## Fe2Co (Cmmm)
DFT-r2SCAN results
Fe root mean square displacement (1D RMSD) at 298 K: 0.060 Å
Co root mean square displacement (1D RMSD) at 298 K: 0.059 Å

## CaMn2Bi2 (P21/m)
DFT-r2SCAN results
Ca root mean square displacement (1D RMSD) at 298 K: 0.127 Å
Mn root mean square displacement (1D RMSD) at 298 K: 0.131 Å
Bi root mean square displacement (1D RMSD) at 298 K: 0.120 Å

## Ba3MnUS6 (R-3c)
r2SCAN+rVV10 results
Ba root mean square displacement (1D RMSD) at 298 K: 0.095 Å
Mn root mean square displacement (1D RMSD) at 298 K: 0.103 Å
U root mean square displacement (1D RMSD) at 298 K: 0.079 Å
S root mean square displacement (1D RMSD) at 298 K: 0.096 Å

## diholmium triselenide (Ho2Se3) (Fddd)
r2SCAN+rVV10 results
Ho root mean square displacement (1D RMSD) at 298 K: 0.091 Å
Se root mean square displacement (1D RMSD) at 298 K: 0.092 Å

## Ni3P (I-4)
DFT-r2SCAN results
Ni root mean square displacement (1D RMSD) at 298 K: 0.077 Å
P root mean square displacement (1D RMSD) at 298 K: 0.069 Å

## Ga2Al2Sb2O9 (Pbam)
DFT-r2SCAN results
Ga root mean square displacement (1D RMSD) at 298 K: 0.064 Å
Al root mean square displacement (1D RMSD) at 298 K: 0.064 Å
Sb root mean square displacement (1D RMSD) at 298 K: 0.068 Å
O root mean square displacement (1D RMSD) at 298 K: 0.088 Å

## Ba7Sn(BO3)6 (R-3)
DFT-r2SCAN results
Ba root mean square displacement (1D RMSD) at 298 K: 0.099 Å
Sn root mean square displacement (1D RMSD) at 298 K: 0.072 Å
B root mean square displacement (1D RMSD) at 298 K: 0.089 Å
O root mean square displacement (1D RMSD) at 298 K: 0.107 Å

## Ba3Sb2P (P-62m)
r2SCAN+rVV10 results
Ba root mean square displacement (1D RMSD) at 298 K: 0.113 Å
Sb root mean square displacement (1D RMSD) at 298 K: 0.117 Å
P root mean square displacement (1D RMSD) at 298 K: 0.117 Å

## Ti5CN4 (R-3m)
DFT-r2SCAN results
Ti root mean square displacement (1D RMSD) at 298 K: 0.056 Å
C root mean square displacement (1D RMSD) at 298 K: 0.055 Å
N root mean square displacement (1D RMSD) at 298 K: 0.057 Å

## ScAlSe3 (Pnma)
r2SCAN+rVV10 results
Sc root mean square displacement (1D RMSD) at 298 K: 0.106 Å
Al root mean square displacement (1D RMSD) at 298 K: 0.110 Å
Se root mean square displacement (1D RMSD) at 298 K: 0.106 Å

## ZrPO4 (Cm)
DFT-r2SCAN results
Zr root mean square displacement (1D RMSD) at 298 K: 0.073 Å
P root mean square displacement (1D RMSD) at 298 K: 0.074 Å
O root mean square displacement (1D RMSD) at 298 K: 0.100 Å

## trirutile cobalt(II) antimonate
r2SCAN+U results
Co root mean square displacement (1D RMSD) at 298 K: 0.064 Å
Sb root mean square displacement (1D RMSD) at 298 K: 0.051 Å
O root mean square displacement (1D RMSD) at 298 K: 0.073 Å

## NiHfCl6 (P-31c)
r2SCAN+U+rVV10 results
Ni root mean square displacement (1D RMSD) at 298 K: 0.127 Å
Hf root mean square displacement (1D RMSD) at 298 K: 0.121 Å
Cl root mean square displacement (1D RMSD) at 298 K: 0.138 Å

## SmEr3S6 (P21/m)
DFT-r2SCAN results
Sm root mean square displacement (1D RMSD) at 298 K: 0.081 Å
Er root mean square displacement (1D RMSD) at 298 K: 0.084 Å
S root mean square displacement (1D RMSD) at 298 K: 0.085 Å

## Ba2SrB2S6 (C2/m)
r2SCAN+rVV10 results
Ba root mean square displacement (1D RMSD) at 298 K: 0.124 Å
Sr root mean square displacement (1D RMSD) at 298 K: 0.120 Å
B root mean square displacement (1D RMSD) at 298 K: 0.106 Å
S root mean square displacement (1D RMSD) at 298 K: 0.130 Å

## double perovskite NaLa2OsO6
DFT-r2SCAN results
Na root mean square displacement (1D RMSD) at 298 K: 0.087 Å
La root mean square displacement (1D RMSD) at 298 K: 0.078 Å
Os root mean square displacement (1D RMSD) at 298 K: 0.060 Å
O root mean square displacement (1D RMSD) at 298 K: 0.090 Å

## zinc tantalate (ZnTa2O6) (Pbcn)
DFT-r2SCAN results
Zn root mean square displacement (1D RMSD) at 298 K: 0.086 Å
Ta root mean square displacement (1D RMSD) at 298 K: 0.065 Å
O root mean square displacement (1D RMSD) at 298 K: 0.077 Å

## Nb4B3C2 (Cmcm)
DFT-r2SCAN results
Nb root mean square displacement (1D RMSD) at 298 K: 0.049 Å
B root mean square displacement (1D RMSD) at 298 K: 0.060 Å
C root mean square displacement (1D RMSD) at 298 K: 0.058 Å

## Mg2NbN3 (C2/c)
DFT-r2SCAN results
Mg root mean square displacement (1D RMSD) at 298 K: 0.072 Å
Nb root mean square displacement (1D RMSD) at 298 K: 0.058 Å
N root mean square displacement (1D RMSD) at 298 K: 0.068 Å

## Zr5Pb3Si (P63/mcm)
DFT-r2SCAN results
Zr root mean square displacement (1D RMSD) at 298 K: 0.076 Å
Pb root mean square displacement (1D RMSD) at 298 K: 0.074 Å
Si root mean square displacement (1D RMSD) at 298 K: 0.085 Å

## trigonal GST225
r2SCAN+rVV10 results
Ge root mean square displacement (1D RMSD) at 298 K: 0.132 Å
Sb root mean square displacement (1D RMSD) at 298 K: 0.125 Å
Te root mean square displacement (1D RMSD) at 298 K: 0.114 Å

## lead monosulfide (PbS) (Pnma)
r2SCAN+rVV10 results
Pb root mean square displacement (1D RMSD) at 298 K: 0.131 Å
S root mean square displacement (1D RMSD) at 298 K: 0.124 Å

## YPtGe (Pnma)
DFT-r2SCAN results
Y root mean square displacement (1D RMSD) at 298 K: 0.078 Å
Pt root mean square displacement (1D RMSD) at 298 K: 0.079 Å
Ge root mean square displacement (1D RMSD) at 298 K: 0.079 Å

## Gd3BiO7 (P-1)
DFT-r2SCAN results
Gd root mean square displacement (1D RMSD) at 298 K: 0.068 Å
Bi root mean square displacement (1D RMSD) at 298 K: 0.056 Å
O root mean square displacement (1D RMSD) at 298 K: 0.085 Å

## AgScSe2 (P-3m1)
DFT-r2SCAN results
Ag root mean square displacement (1D RMSD) at 298 K: 0.170 Å
Sc root mean square displacement (1D RMSD) at 298 K: 0.100 Å
Se root mean square displacement (1D RMSD) at 298 K: 0.096 Å

## CrSnSbO6 (P42nm)
r2SCAN+U results
Cr root mean square displacement (1D RMSD) at 298 K: 0.052 Å
Sn root mean square displacement (1D RMSD) at 298 K: 0.052 Å
Sb root mean square displacement (1D RMSD) at 298 K: 0.049 Å
O root mean square displacement (1D RMSD) at 298 K: 0.070 Å

## SrZnSn (P63/mmc)
DFT-r2SCAN results
Sr root mean square displacement (1D RMSD) at 298 K: 0.108 Å
Zn root mean square displacement (1D RMSD) at 298 K: 0.114 Å
Sn root mean square displacement (1D RMSD) at 298 K: 0.100 Å

## Sr3Fe2O4Cl2 (I4/mmm)
r2SCAN+U results
Sr root mean square displacement (1D RMSD) at 298 K: 0.085 Å
Fe root mean square displacement (1D RMSD) at 298 K: 0.074 Å
O root mean square displacement (1D RMSD) at 298 K: 0.092 Å
Cl root mean square displacement (1D RMSD) at 298 K: 0.108 Å

## Ca5MnS6 (C2/m)
DFT-r2SCAN results
Ca root mean square displacement (1D RMSD) at 298 K: 0.089 Å
Mn root mean square displacement (1D RMSD) at 298 K: 0.126 Å
S root mean square displacement (1D RMSD) at 298 K: 0.089 Å

## dirubidium manganese tetrachloride (Rb2MnCl4) (I4/mmm)
r2SCAN+U+rVV10 results
Rb root mean square displacement (1D RMSD) at 298 K: 0.163 Å
Mn root mean square displacement (1D RMSD) at 298 K: 0.116 Å
Cl root mean square displacement (1D RMSD) at 298 K: 0.156 Å

## Ag2NiInF8 (P2/m)
r2SCAN+U results
Ag root mean square displacement (1D RMSD) at 298 K: 0.122 Å
Ni root mean square displacement (1D RMSD) at 298 K: 0.108 Å
In root mean square displacement (1D RMSD) at 298 K: 0.109 Å
F root mean square displacement (1D RMSD) at 298 K: 0.156 Å

## NiIrF6 (P-31c)
r2SCAN+U results
Ni root mean square displacement (1D RMSD) at 298 K: 0.083 Å
Ir root mean square displacement (1D RMSD) at 298 K: 0.072 Å
F root mean square displacement (1D RMSD) at 298 K: 0.105 Å